Calculated properties

Calculations on HfZrCo2Zn [Imm2] with r²SCAN-L (remark: doubtful: it includes the strain energy of another functional's geometry) yield a formation energy referenced to the Immm phases of Hf2Co2Zn and Zr2Co2Zn of 1.942 meV atom⁻¹.